Computed values

tetragonal AgCuIn2Se4 (No. 82)
functional: derived from HSE06, and from the study of doping limits (r2SCAN+rVV10, against HSE06's band edges)
energy difference between the n-type and p-type doping limits: 0.89 eV

(0 1 0)-oriented wurtzite-kesterite copper zinc tin sulfide surface
functional: r2SCAN+rVV10
electron affinity (semilocal DFT): 4.65 eV
ionisation energy I at the semilocal level: 5.17 eV
observed: Cu2ZnSnS4 (I-4): ionisation energy 5.28 eV (single crystal, XPS)

(1 0 0)-oriented tetragonal RbLiZn2O3 surface (No. 136)
functional: r2SCAN+rVV10
surface energy per unit area: 0.8 J/m^2

tetragonal Rb3Br2Cl (No. 139)
functional: r2SCAN+rVV10
volume per atom: 38 A^3/atom